First-principles data

amorphous InGaZnO_x (In/Ga/Zn molar ratio 3/1/1), O atom (bonded to 3 In and 1 Zn; 3.60 Å from the defect) at interstitial H (charge +1; as a hydroxyl; nearest metals In at 2.6 Å, In at 2.7 Å, Zn at 2.9 Å, In at 2.9 Å and In at 3.1 Å) | DFT-r2SCAN (remark: not checked against measurements; a learned potential made the glass; without the cell's charged background, about 0.2 eV higher per unit of positive charge; with the core hole its sign may differ) | O 1s BE shift (initial state only) vs. mean O BE of the defect-free film: 0.79 eV | initial-state contribution to the O 1s binding energy shift, referenced to the same atom with no defect present: 0.36 eV
amorphous InGaZnO$_{4}$ with a low mass density of 4.75 g cm⁻³, O atom (bonded to 1 In, 1 Ga and 1 Zn; 3.70 Å from the defect) at an O vacancy (charge 0; the missing O was bonded to 3 In; nearest metals In at 1.8 Å, In at 1.9 Å, In at 2.3 Å, Ga at 3.2 Å and Zn at 3.6 Å) | DFT-r2SCAN (remark: not checked against measurements; a learned potential made the glass; with the core hole its sign may differ) | O 1s BE shift (initial state only) vs. mean O BE of the defect-free film: 0.10 eV | initial-state contribution to the O 1s binding energy shift, referenced to the same atom with no defect present: 0.03 eV